Calculated properties

In8BiAs7 (space group F-43m) by Boltzmann equation in r2SCAN → mean relative phonon linewidth at 300 K (BTE, r2SCAN) 1.23 %
HgGaSbTe (space group Pmn21), temperature: 300, grain: 20 by Boltzmann equation in r2SCAN+rVV10 → mean relative phonon linewidth at 300 K (BTE, r2SCAN) 2.76 %, r2SCAN BTE coherent share of κ_lat at 300 K 5.69 %
AgHgF6 (space group P-1) by Boltzmann equation in r2SCAN → mean relative phonon linewidth at 300 K (BTE, r2SCAN) 9.30 %
Bi3ScO6 (space group R-3) by Boltzmann equation in r2SCAN → mean relative phonon linewidth at 300 K (BTE, r2SCAN) 13.24 %
Na2CrO4 (space group Cmcm) by Boltzmann equation in r2SCAN → mean relative phonon linewidth at 300 K (BTE, r2SCAN) 16.70 %
CsAgTe2 (space group C2/m) by Boltzmann equation in r2SCAN+rVV10 → mean relative phonon linewidth at 300 K (BTE, r2SCAN) 6.88 %
Bi2GeTe4 (space group R-3m) by Boltzmann equation in r2SCAN+rVV10 → mean relative phonon linewidth at 300 K (BTE, r2SCAN) 8.74 %
Na3BS3 (space group C2/c) by Boltzmann equation in r2SCAN → mean relative phonon linewidth at 300 K (BTE, r2SCAN) 23.00 %